Calculated properties

a mean-field microkinetic model on r²SCAN+rVV10//rev-vdW-DF2 (worse than guessing on published processes) run on two-step Ru(C6H6)(1,3-CHD) → NH3 dosing sequence for thermal atomic layer deposition of Ru on the (0001) face of Ru, doses: 10 Pa for 2 s then 100 Pa for 10 s, with 5 s purges, chd: 1,3-cyclohexadiene (remark: this model missed its lab check; the model has no sink for the precursor's carbon, so any that stays limits growth; self-limited growth, with solid C favoured; growth that counts as self-limited may still rise with the dose) finished: net Ru growth per cycle (400 °C) = 0.20 atoms/nm²